DFT results

Crystal  Symmetry  Case  Theory  Remark  Result  expt.
C4H24Cl2N8NiO8S4  P-1  -  DFT-HSE06  doubtful  hole mass (harmonic mean over directions) 4.736 m_e  -
FeNi2Te4  C2/m  -1% biaxial strain in the (100) plane  PBEsol+DMFT  -  largest lasting moment of a d shell in the paramagnet 0.484 μB; largest instantaneous moment of a d shell 1.726 μB; mass enhancement of the quasiparticles 1.390  -
VPbO2  R-3m  -  PBEsol+DMFT  -  largest lasting moment of a d shell in the paramagnet 1.944 μB; largest instantaneous moment of a d shell 2.156 μB  -
FeRhAu  P4/nmm  -  DFT-r2SCAN  doubtful: it includes the strain energy of another functional's geometry  formation energy 0.04 eV/atom  -
Li8SF6  R-3  -  DFT-r2SCAN  doubtful  hole mass (harmonic mean over directions) 6.133 m_e  -
LaSc5SiSe3S2  Cm  -  DFT-PBEsol  -  volume 20.2 Å³/atom  -
VO2  Fmm2  on the lattice of TaO2  SOGGA  -  net magnetic moment 0.20 μB/atom  -
Fe13Ge3  Pm-3m  -  DFT (LDA)  -  net magnetic moment 1.62 μB/atom  -
Sc2TeS  P4/mmm  on the lattice of Sc2TeSe  DFT-r2SCAN  -  density of states within about 0.2 eV of the Fermi level 0.734 states/eV per atom; mean Fermi velocity 5.247 10⁵ m/s; shear modulus (Hill average) 34.20 GPa; Young's modulus (Hill average) 87.04 GPa; elastic constant C11 109.3 GPa; elastic constant C12 61.84 GPa  -
Y4PSe2O  P2/m  -  DFT-r2SCAN  -  density 5.507 g/cm³; mean distance to the nearest neighbour 2.659 Å; lattice constant a 6.648 Å; lattice constant b 3.873 Å; lattice constant c 6.937 Å; β of the conventional cell 108.9 °  -
NiAuAl4  P3m1  -  EAM (force field)  doubtful: it relaxed to a cell whose proportions differ from the given one's by over 8%; without LO-TO splitting  highest zone-center phonon frequency 284 cm-1  -
SmCoGa  P4/nmm  -  PET-OMat-S (machine-learned potential)  -  formation energy -0.43 eV/atom  -
ScNi2Zn  P4/mmm  -  PET-OMat-S (machine-learned potential)  -  lowest optical phonon at the zone centre (negative if imaginary) 155.2 cm⁻¹  -
CuAlSnSe4  Imma  -  optB88-vdW  doubtful: it includes the strain energy of another functional's geometry  formation energy -0.51 eV/atom  -
AuSnBi  I4mm  -  r²SCAN+SOC  doubtful  mean Fermi velocity 8.043 10⁵ m/s  -
AuIn2  Pnma  +1.6% biaxial strain in the (100) plane  TM  -  computed band gap 0.00 eV  unstrained AuIn2 (Fm-3m): band gap = 0 eV (a metal, no gap)